* Li4Mg2AlSi [R-3m]: r2SCAN meta-GGA ρ 1.59 g/cc, energy of cohesion 2.40 eV/atom, density of states at the Fermi level 0.206 per eV per atom
* Li4MoO5 [I4]: r2SCAN meta-GGA ρ 3.82 g/cc, energy relative to competing phases 32 meV atom⁻¹, energy of cohesion 4.88 eV/atom
* Ta4VWRu2 [I4/mmm]: r²SCAN+rVV10 ρ 15.27 g/cc, energy of cohesion 7.84 eV/atom, density of states at the Fermi level 0.53 per eV per atom
* calcite-type indium borate: r²SCAN+rVV10 ρ 5.54 g/cc, energy relative to competing phases -93 meV atom⁻¹, energy of cohesion 5.84 eV/atom